{"formula": "triclinic Zn4BiAs2", "sg": "No. 1", "xc": "BEEF-vdW", "theoretical band gap [eV]": 0.00}
{"formula": "tetragonal Zr8In4Zn3Ga", "sg": "No. 139", "xc": "vdW-DF2", "theoretical band gap [eV]": 0.00}
{"formula": "monoclinic Ag2Cu3CoSn2", "sg": "No. 6", "xc": "MS1", "theoretical band gap [eV]": 0.00}
{"formula": "orthorhombic Cr2NbVO8", "sg": "No. 47", "xc": "HSE06", "theoretical band gap [eV]": 0.00}
{"formula": "trigonal Pd9AuSn2", "sg": "No. 164", "case": "on the lattice of Ni9AuSn2", "xc": "HSE06", "theoretical band gap [eV]": 0.00}
{"formula": "trigonal Nb3TeI7", "sg": "No. 156", "case": "+0.8% uniaxial strain along [11-20]", "xc": "HSE06+D3(BJ)", "theoretical band gap [eV]": 1.20}
{"formula": "tetragonal Na2SiMoN4", "sg": "No. 82", "case": "+3% biaxial strain in the (001) plane", "xc": "HSE06", "theoretical band gap [eV]": 3.49}
{"formula": "tetragonal AgPtAu6", "sg": "No. 139", "xc": "OFR2", "theoretical band gap [eV]": 0.00}
{"formula": "rhombohedral IrCo2PdGa4", "sg": "No. 166", "xc": "HSE06", "theoretical band gap [eV]": 0.00}
{"formula": "Sr3ZnBi2O9", "sg": "P-3m1", "xc": "HSE06", "remark": "doubtful", "theoretical band gap [eV]": 0.27}
{"formula": "orthorhombic BaCaCdSb2", "sg": "No. 36", "xc": "r²SCAN", "theoretical band gap [eV]": 0.63}
{"formula": "triclinic C14H14N4O4", "sg": "No. 2", "case": "at 4 GPa", "xc": "r²SCAN+D3(BJ)", "theoretical band gap [eV]": 1.82}
{"formula": "orthorhombic PbSn2ZnS4", "sg": "No. 25", "xc": "GGA-PBEsol", "theoretical band gap [eV]": 0.00}
{"formula": "orthorhombic CTe2", "sg": "No. 72", "case": "started as C2/c", "xc": "HSE06", "theoretical band gap [eV]": 0.74}
{"formula": "orthorhombic HfSn3O8", "sg": "No. 65", "case": "-0.75% biaxial strain in the (100) plane", "xc": "PBE0@PBE", "theoretical band gap [eV]": 4.52}
{"formula": "cubic Zr3AlC", "sg": "No. 221", "case": "+1% biaxial strain in the (001) plane, other dimensions held", "xc": "r²SCAN", "theoretical band gap [eV]": 0.00}
{"formula": "orthorhombic Ir3Co4", "sg": "No. 71", "case": "at 9 GPa", "xc": "GGA-PBEsol", "theoretical band gap [eV]": 0.00}
{"formula": "rhombohedral GeTeF6", "sg": "No. 148", "xc": "TM", "theoretical band gap [eV]": 1.44}
{"formula": "orthorhombic MoCoGe", "sg": "No. 62", "case": "at 6 GPa", "xc": "LDA", "theoretical band gap [eV]": 0.00}
{"formula": "orthorhombic MnAu2Ga", "sg": "No. 47", "xc": "HSE06", "theoretical band gap [eV]": 0.00}
{"formula": "rock-salt YN", "sg": "Fm-3m", "case": "+1.6% biaxial strain in the (110) plane, other dimensions held", "xc": "GGA-PBEsol", "remark": "doubtful: the gap is so narrow that the bands may be crossed or inverted", "theoretical band gap [eV]": 0.08, "experimental value": "unstrained YN (Fm-3m): band gap 1.5 eV"}
{"formula": "In2AlP2As", "sg": "P3m1", "case": "-1.6% biaxial strain in the (0001) plane", "xc": "LAK", "theoretical band gap [eV]": 1.53}
{"formula": "tetragonal TiNi6Bi", "sg": "No. 123", "xc": "GGA-PBEsol", "theoretical band gap [eV]": 0.00}
{"formula": "monoclinic Ag2CuSn2", "sg": "No. 12", "xc": "AM05", "theoretical band gap [eV]": 0.00}
{"formula": "orthorhombic Rh2NiAgAl4", "sg": "No. 38", "case": "at 10 GPa", "xc": "OFR2", "theoretical band gap [eV]": 0.00}
{"formula": "orthorhombic B5N4P", "sg": "No. 44", "xc": "HSE06", "theoretical band gap [eV]": 1.42}
{"formula": "IrC6N6H3", "sg": "P-31m", "xc": "GGA-PBEsol", "theoretical band gap [eV]": 5.31}
{"formula": "monoclinic Pb2ZnO2Cl2", "sg": "No. 12", "case": "-1.5% biaxial strain in the (001) plane", "xc": "HSE06", "theoretical band gap [eV]": 3.60}
{"formula": "rutile SnO2", "xc": "GGA-PBEsol", "theoretical band gap [eV]": 0.88, "experimental value": "band gap 3.7 eV (rutile)"}
{"formula": "monoclinic Cr2Mo5", "sg": "No. 12", "xc": "r²SCAN+rVV10", "theoretical band gap [eV]": 0.00}
{"formula": "orthorhombic S", "sg": "No. 67", "xc": "TASK", "theoretical band gap [eV]": 1.89, "experimental value": "S (native sulfur, Fddd): band gap 2.6 eV (approximate)"}
{"formula": "trigonal Nb2Cr3Mo4", "sg": "No. 164", "xc": "HSE06", "theoretical band gap [eV]": 0.00}